First-principles data

Within HISS, SbRh3 (Pm-3m) ((001) biaxial strain, ε = +1.2%) is found to have a frequency of the lowest Γ-point optical mode (negative values denote imaginary frequencies) of 121.5 cm^-1.
TaRuFeZn (F-43m) was studied in HISS (remark: doubtful: the result may have an error that comes from the set-up or the analysis), where its frequency of the lowest Γ-point optical mode (negative values denote imaginary frequencies) equals -191.3 cm^-1.
Within r2SCAN+rVV10, Zr3S4Te2 (P-3m1) (biaxially strained by +1% in the (0001) plane, cell otherwise fixed) is found to have a frequency of the lowest Γ-point optical mode (negative values denote imaginary frequencies) of 18.50 cm^-1.
Within DFT-PBEsol, Ti2Sn (I4/mmm) (on the lattice of Hf2Sn) is found to have a frequency of the lowest Γ-point optical mode (negative values denote imaginary frequencies) of 135.9 cm^-1.
Within DFT-HSE06, CaPtAsN (P4/nmm) is found to have a frequency of the lowest Γ-point optical mode (negative values denote imaginary frequencies) of -60.70 cm^-1.
Ta5W (P-3m1) (at a pressure of 8 GPa) was studied in EAM (force field), where its frequency of the lowest Γ-point optical mode (negative values denote imaginary frequencies) equals 93.55 cm^-1.
Within DFT-PBEsol, Sc3GaO (Pm-3m) is found to have a frequency of the lowest Γ-point optical mode (negative values denote imaginary frequencies) of 148.5 cm^-1, a dimensionless electron–phonon coupling λ_el-ph of 0.310 and a 300 K electron mean free path of 5.620 nm.
phosphorus pentafluoride (P6_3/mmc) (at a pressure of 1.5 GPa) was studied in HSE06+D3, where its frequency of the lowest Γ-point optical mode (negative values denote imaginary frequencies) equals 42.77 cm^-1.